Computed values

ScGaAlInO₆ [R3, No. 146], neutral aluminum-on-scandium antisite defect, supercell of 40 atoms / r2SCAN / mean outward shift of the defect site's first shell of neighbours: -0.127 Å / largest shift of a host atom: 0.180 Å
SrAg4AsSb [R3m], neutral Ag-on-As antisite, 28-atom cell / r2SCAN / mean outward shift of the defect site's first shell of neighbours: 0.105 Å / largest shift of a host atom: 0.477 Å